DFT results

formula	symmetry	case	method	result
Cs2NaAsBr6	Fm-3m	neutral interstitial hydrogen (H_i), 30-atom simulation cell	HSE	computed widest gap near the Fermi level 2.280 eV; computed gap between filled and empty levels 0.458 eV; net spin moment of the cell 1 μB; largest spin moment on one atom 0.238 μB
TaNb3Ni12 intermetallic	Immm	-	GGA-PBEsol	energy of formation -0.34 eV per atom
HfZrCN (100)	I-4m2	9.2 Å thick film	r²SCAN	work function 2.94 eV
FeCo2Ga	Fm-3m	Ir substituting for Ga, 1 in 8	GGA-PBEsol	substitution energy 1.54 eV